First-principles data

rev-vdW-DF2 predicts that Pt(MeCp)Me3 adsorbed on bare Mo(110) (intact molecule, surface coverage 0.89 nm^-2) (remark: partly dissociated, with a bond stretched by over 18%) has a shortest bond length between an Pt atom of the adsorbate and an Mo atom of the surface of 2.67 Å.